Calculated properties

Q: What does r2SCAN give for Nb4NiP (P4/mcc)?
A: The Nb 4d orbital occupancy per atom is 4.3, the barycentre of the filled part of the Nb 4d band referenced to the Fermi energy is -2.23 eV, the Ni 3d orbital occupancy per atom is 8.7, the barycentre of the filled part of the Ni 3d band referenced to the Fermi energy is -2.73 eV, the P 3p orbital occupancy per atom is 3.4 and the barycentre of the filled part of the P 3p band referenced to the Fermi energy is -5.27 eV.

Task: estimate the r2SCAN+U+rVV10 result for MnZrF6·5H2O (C2).
Answer: Mn 3d orbital occupancy per atom 5.1, band center ε_3d − E_VBM of occupied Mn states -1.62 eV, Zr 4d orbital occupancy per atom 1.5, band center ε_4d − E_VBM of occupied Zr states -5.35 eV, O 2p orbital occupancy per atom 5.1 and band center ε_2p − E_VBM of occupied O states -4.90 eV

Task: estimate the r2SCAN+rVV10 result for Cs2LaPrSe4 (P2/m).
Answer: Se 4p orbital occupancy per atom 4.9 and band center ε_4p − E_VBM of occupied Se states -1.11 eV

Task: estimate the r2SCAN+rVV10 result for C20H14ClNO4 (P-1).
Answer: N 2p orbital occupancy per atom 3.0, band center ε_2p − E_VBM of occupied N states -6.01 eV, Cl 3p orbital occupancy per atom 5.1 and band center ε_3p − E_VBM of occupied Cl states -3.55 eV

Q: What does r2SCAN give for BaMgRhGa2 (P4/mmm)?
A: The Ga 4p orbital occupancy per atom is 2.4 and the barycentre of the filled part of the Ga 4p band referenced to the Fermi energy is -2.47 eV.

Q: What does r2SCAN give for Zr2Ir3PtSi4 (P-4m2)?
A: The Si 3p orbital occupancy per atom is 2.8 and the barycentre of the filled part of the Si 3p band referenced to the Fermi energy is -4.71 eV.

Q: What does r2SCAN+rVV10 give for Ba2Bi3Sb2 (C2/m)?
A: The Sb 5s orbital occupancy per atom is 1.8, the barycentre of the filled part of the Sb 5s band referenced to the Fermi energy is -9.00 eV, the Sb 5p orbital occupancy per atom is 3.8 and the barycentre of the filled part of the Sb 5p band referenced to the Fermi energy is -2.45 eV.

Task: estimate the r2SCAN result for CaLaPd5Sn2 (P4/mmm).
Answer: Sn 5s orbital occupancy per atom 1.4, barycentre of the filled part of the Sn 5s band referenced to the Fermi energy -8.11 eV, Sn 5p orbital occupancy per atom 3.1 and barycentre of the filled part of the Sn 5p band referenced to the Fermi energy -3.05 eV

Q: What does r2SCAN give for Ca2Au4Zn3Sn (P-4m2)?
A: The Au 5d orbital occupancy per atom is 9.8, the barycentre of the filled part of the Au 5d band referenced to the Fermi energy is -4.93 eV, the Zn 3d orbital occupancy per atom is 10, the barycentre of the filled part of the Zn 3d band referenced to the Fermi energy is -7.57 eV, the Sn 5s orbital occupancy per atom is 1.7 and the barycentre of the filled part of the Sn 5s band referenced to the Fermi energy is -7.54 eV.

Task: estimate the r2SCAN result for Cu5As (P-62m).
Answer: Cu 3d orbital occupancy per atom 9.8, barycentre of the filled part of the Cu 3d band referenced to the Fermi energy -3.10 eV, As 4s orbital occupancy per atom 1.8, barycentre of the filled part of the As 4s band referenced to the Fermi energy -11.53 eV, As 4p orbital occupancy per atom 4.1 and barycentre of the filled part of the As 4p band referenced to the Fermi energy -4.82 eV

Task: estimate the r2SCAN result for Ba8IrPdAu2 (P2/m).
Answer: Ba 5p orbital occupancy per atom 6.0, barycentre of the filled part of the Ba 5p band referenced to the Fermi energy -14.31 eV, Ir 5d orbital occupancy per atom 8.9, barycentre of the filled part of the Ir 5d band referenced to the Fermi energy -1.90 eV, Pd 4d orbital occupancy per atom 9.7 and barycentre of the filled part of the Pd 4d band referenced to the Fermi energy -2.86 eV

Task: estimate the r2SCAN result for TlAlTiO4 (Imm2).
Answer: Tl 6s orbital occupancy per atom 1.9, band center ε_6s − E_VBM of occupied Tl states -2.79 eV, Tl 6p orbital occupancy per atom 0.5, band center ε_6p − E_VBM of occupied Tl states -2.18 eV, Al 3p orbital occupancy per atom 0.7 and band center ε_3p − E_VBM of occupied Al states -3.09 eV

Q: What does r2SCAN give for HfTiNbPd (P4mm)?
A: The Pd 4d orbital occupancy per atom is 9.2 and the barycentre of the filled part of the Pd 4d band referenced to the Fermi energy is -3.90 eV.

Q: What does r2SCAN+U give for Mg3Mn2Si4O14 (C2/c)?
A: The Mn 3d orbital occupancy per atom is 4.9, the band center ε_3d − E_VBM of occupied Mn states is -3.22 eV, the Si 3p orbital occupancy per atom is 0.9, the band center ε_3p − E_VBM of occupied Si states is -5.38 eV, the O 2p orbital occupancy per atom is 5.2 and the band center ε_2p − E_VBM of occupied O states is -3.51 eV.

Task: estimate the r2SCAN result for Ca3Ir2As4 (C2/m).
Answer: Ir 5d orbital occupancy per atom 8.0, barycentre of the filled part of the Ir 5d band referenced to the Fermi energy -3.43 eV, As 4s orbital occupancy per atom 1.8, barycentre of the filled part of the As 4s band referenced to the Fermi energy -11.44 eV, As 4p orbital occupancy per atom 4.0 and barycentre of the filled part of the As 4p band referenced to the Fermi energy -3.50 eV

Q: What does r2SCAN give for Y2ScGa2 (P4/mbm)?
A: The Ga 4p orbital occupancy per atom is 2.6 and the barycentre of the filled part of the Ga 4p band referenced to the Fermi energy is -1.45 eV.

Q: What does r2SCAN+rVV10 give for BaSr2SbN (P4/mmm)?
A: The N 2p orbital occupancy per atom is 4.9 and the barycentre of the filled part of the N 2p band referenced to the Fermi energy is -1.48 eV.

Task: estimate the r2SCAN result for NaLi2TaO4 (I-42m).
Answer: Ta 5d orbital occupancy per atom 2.5, band center ε_5d − E_VBM of occupied Ta states -2.55 eV, O 2p orbital occupancy per atom 5.0 and band center ε_2p − E_VBM of occupied O states -1.40 eV

Q: What does r2SCAN give for Sc3SbO7 (C2221)?
A: The O 2p orbital occupancy per atom is 5.0 and the band center ε_2p − E_VBM of occupied O states is -2.44 eV.

Q: What does r2SCAN give for Y2IrSi2 (P4/mbm)?
A: The Y 4d orbital occupancy per atom is 2.2, the barycentre of the filled part of the Y 4d band referenced to the Fermi energy is -2.33 eV, the Ir 5d orbital occupancy per atom is 8.0, the barycentre of the filled part of the Ir 5d band referenced to the Fermi energy is -2.67 eV, the Si 3p orbital occupancy per atom is 2.9 and the barycentre of the filled part of the Si 3p band referenced to the Fermi energy is -3.05 eV.

Task: estimate the r2SCAN result for SrYNi2Ge4 (Amm2).
Answer: Ge 4p orbital occupancy per atom 3.1 and barycentre of the filled part of the Ge 4p band referenced to the Fermi energy -3.21 eV

Task: estimate the r2SCAN+rVV10 result for Sb2TeCl (R-3m).
Answer: Te 5p orbital occupancy per atom 4.2, band center ε_5p − E_VBM of occupied Te states -3.47 eV, Cl 3p orbital occupancy per atom 5.4 and band center ε_3p − E_VBM of occupied Cl states -4.33 eV

Task: estimate the r2SCAN+rVV10 result for Cs6I3Br2F (C2/m).
Answer: Cs 5p orbital occupancy per atom 6.0, band center ε_5p − E_VBM of occupied Cs states -7.04 eV, I 5p orbital occupancy per atom 5.7, band center ε_5p − E_VBM of occupied I states -0.38 eV, Br 4p orbital occupancy per atom 5.8 and band center ε_4p − E_VBM of occupied Br states -1.10 eV

Q: What does r2SCAN give for Y12Ni6Ag (Im-3)?
A: The Y 4d orbital occupancy per atom is 2.1, the barycentre of the filled part of the Y 4d band referenced to the Fermi energy is -1.51 eV, the Ni 3d orbital occupancy per atom is 8.9, the barycentre of the filled part of the Ni 3d band referenced to the Fermi energy is -2.03 eV, the Ag 4d orbital occupancy per atom is 9.8 and the barycentre of the filled part of the Ag 4d band referenced to the Fermi energy is -4.70 eV.